Simulation summary

When the reaction C8H10N* + H2 → PhNMe2 + H* at a full inhibitor layer of N,N-dimethylaniline (bound by PhNMe2 → C8H10N* + ½ H2; 2.2 per nm²) on bare TiN(100) (1.78 nm² cell) is calculated with rev-vdW-DF2//r2SCAN+rVV10 (remark: r2SCAN+rVV10 missed its lab check on layers' densities and losses), the transition-state energy relative to the adsorbed state is 0.71 eV, the ETS − E(separated reactants) is 0.63 eV, the ΔEr for forming the adsorbed products from the non-interacting reactants is -0.21 eV, the overall energy change of reaction from isolated reactants to isolated products is 1.13 eV and the by-product desorption energy is 1.34 eV.
We ran r2SCAN+rVV10 on bis(ethylcyclopentadienyl)ruthenium adsorbed on a full inhibitor layer of isopropanol (bound by iPrOH → C3H7O* + ½ H2; 3.4 per nm²), less one molecule per cell, on clean (111) surface of copper (supercell area of 1.48 nm²) and found that its closest H···Cu contact, H of the molecule to Cu of the surface is 2.51 Å, its precursor Ru height relative to the top of the undisturbed layer (highest heavy atom) is 1.2 Å and its Bader net charge of the adsorbate is -0.04 e.
We ran optB88-vdW//r2SCAN+rVV10 on the reaction Ru(acac)3 → Ru(acac)2* + acac* (Ru(acac)3 = tris(acetylacetonato)ruthenium) at a full inhibitor layer of aniline (bound by aniline → C6H6N* + ½ H2; 1.9 per nm²) on bare Ru(0001) (1.57 nm² cell) (remark: not checked against measurements; an unconfirmed saddle; its electronic state is in doubt) and found that its ETS − E(separated reactants) is 0.28 eV, its transition-state energy relative to the adsorbed state is 1.55 eV and its shift of the transition-state energy by the inhibitor, inhibited less uninhibited surface, each at its best site is 3.19 eV.
We ran ωB97M-V//r2SCAN+rVV10 on the reaction O-H* + HfCl4 → O-HfCl3* + HCl at a full inhibitor layer of isopropanol (bound by iPrOH + OH* → C3H7O* + H2O; 5.0 per nm²) on amorphous HfO₂ surface bearing 6.7 OH groups per nm² (supercell area of 1.19 nm²) (remark: not checked against measurements; includes a rearrangement of the surface; one patch of a glass that a learned potential made; other bonds change too) and found that its ΔEr for forming the adsorbed products from the non-interacting reactants is -0.85 eV and its overall energy change of reaction from isolated reactants to isolated products is -0.52 eV.
We ran transition-state theory on ωB97M-V//r2SCAN+rVV10 on the reaction O-H* + CCTBA → O-Co2(CO)6(C6H10·H)* (CCTBA = dicobalt hexacarbonyl tert-butylacetylene) at a full inhibitor layer of (dimethylamino)trimethylsilane (bound by SiMe3(NMe2) + H* → SiC3H9* + C2H7N; 2.8 per nm²), less one molecule per cell, on amorphous SiO₂ surface bearing 4.1 OH groups per nm² (A = 1.45 nm², P = 10 Pa) (remark: not checked against measurements; its electronic state is in doubt; no saddle was found; one patch of a glass that a learned potential made; the product can fall back, so it assumes a further step that takes 1 s; the products lie above the transition state; the slab has a lower form; with estimated vibrations) and found that its log10 of the site-normalized net reaction rate in s⁻¹ at 150 °C, with competing channels neglected is -25.2, its log10 of the site-normalized net reaction rate in s⁻¹ at 250 °C, with competing channels neglected is -23.6 and its log10 of the site-normalized net reaction rate in s⁻¹ at 350 °C, with competing channels neglected is -22.4.
When the reaction Ru(tmm)(CO)3 → Ru(tmm)(CO)2* + CO (Ru(tmm)(CO)3 = tricarbonyl(trimethylenemethane)ruthenium) on clean a-Al₂O₃ surface (A = 1.11 nm², P = 10 Pa) is calculated with transition-state theory on r2SCAN+rVV10 (remark: this method missed its lab check on sticking probabilities; one patch of a glass that a learned potential made; the adsorbed molecule has a nearly broken bond), the kB T² d ln k/dT for the reaction from the adsorbed state at 250 °C is 1.40 eV, the base-10 logarithm of the Arrhenius A factor for reaction from the adsorbed precursor state in s⁻¹ at 250 °C is 14.7 and the lg(k/s⁻¹) for the reaction starting from the adsorbed state, 250 °C is 1.3.
We ran transition-state theory on r2SCAN+rVV10 on the reaction Mo(PhEt)2 → Mo(PhEt)* + PhEt (Mo(PhEt)2 = bis(ethylbenzene)molybdenum) on amorphous InGaZnO₄ surface bearing 6.9 OH groups per nm² (A = 1.16 nm², P = 10 Pa) (remark: this method missed its lab check on sticking probabilities; a lower path may exist; an electron probably moves on adsorption; crowded by its periodic images; one patch of a glass that a learned potential made; the slab has a lower form) and found that its kB T² d ln k/dT for the reaction from the adsorbed state at 250 °C is 1.48 eV, its base-10 logarithm of the Arrhenius A factor for reaction from the adsorbed precursor state in s⁻¹ at 250 °C is 13.2 and its lg(k/s⁻¹) for the reaction starting from the adsorbed state, 250 °C is -1.1.
When the reaction HfCl4 → HfCl3* + Cl* at a full inhibitor layer of 1-octanethiol (bound by OctSH → C8H17S* + ½ H2; 6.1 per nm²), less one molecule per cell, on clean (110) surface of tungsten (supercell area of 1.48 nm²) is calculated with r2SCAN+rVV10 (remark: the inhibitors move aside, over an unknown barrier), the transition-state Hf–Cl distance (reacting atoms) is 3.45 Å, the transition-state Hf–W distance (reacting atoms) is 3.90 Å and the transition-state Cl–W distance (reacting atoms) is 2.39 Å.